Computed values

Within optB86b-vdW, tetragonal barium nickel sulfide BaNiS2 [#129] is found to have a ΔHf of -1.3 eV per atom.

Within r2SCAN, triclinic copper platinum fluoride CuPtF6 [#2] is found to have a bulk modulus of 45 GPa.

Within PBE0, tetragonal Zr3SiO8 [#121] is found to have a mean atomic volume of 11 A^3/atom.

rhombohedral copper iron oxide CuFeO3 [#148] (gap: HSE06, wavelength: 193, thickness: 500) was studied in an independent-particle absorption spectrum (r2SCAN+U, shifted to HSE06's gap), where its calculated energy of the absorption threshold above the fundamental gap equals 0.09 eV, its refractive index n (λ = 193 nm) equals 1.35 and its 193 nm birefringence equals 0.227.

Within r2SCAN, monoclinic Ni5Cu6 intermetallic [#12] is found to have a mean atomic volume of 11 A^3/atom.

Within r2SCAN+rVV10, a (101)-oriented orthorhombic silver gallium telluride Ag2GaTe3 surface [#44] (remark: perhaps lowered by a distortion) is found to have an E_surf of 0.4 J/m2.

orthorhombic In5P3S3 [#25] was studied in the Bethe-Salpeter equation for an X-ray absorption spectrum (on r2SCAN's bands) (remark: at one of S's 2 sites), where its S K-edge XANES first-peak cross section (BSE) equals 0.36 Mb.

orthorhombic strontium digermanide [#62] was studied in r2SCAN, where its total magnetic moment per atom equals 0.0 μ_B/atom.

Within HSE06, monoclinic lutetium tungsten oxide Lu2WO6 [#13] is found to have a calculated Eg of 4.8 eV.

Within phonons at Γ and the response to a field (r2SCAN+rVV10), rhombohedral tungsten diselenide [#160] is found to have a DC dielectric constant specified in the AMSET settings of 11.8 and an effective polar phonon energy of 33 meV.

The (010) surface of Cs2BeO2 [P21/c] was studied in r2SCAN, where its E_surf equals 0.2 J/m2.

In experiments on Sc2SiO5 (C2/c), the refractive index is 1.86 (monoclinic C2/c, single crystal, greatest principal value). X2-scandium oxyorthosilicate [#15] was studied in PBE0, of the electrons alone, at long wavelengths, where its birefringence equals 0.023 and its n equals 1.837.